DFT results

InAl₄BN₆ (space group Cm) was studied in PBEsol, where its Al–neighbour distance averaged over the 4 closest atoms equals 1.897 Å and its B–neighbour distance averaged over the 4 closest atoms equals 1.702 Å. indium aluminum nitride (InAlN₂) (space group Cm) was studied in PBE, where its Al–neighbour distance averaged over the 4 closest atoms equals 1.937 Å. Within PBE, In4Al2P3As3 (space group Cm) is found to have an Al–neighbour distance averaged over the 4 closest atoms of 2.481 Å. Al₂GaPAs₂ (space group P1) was studied in PBEsol, where its Al–neighbour distance averaged over the 4 closest atoms equals 2.427 Å.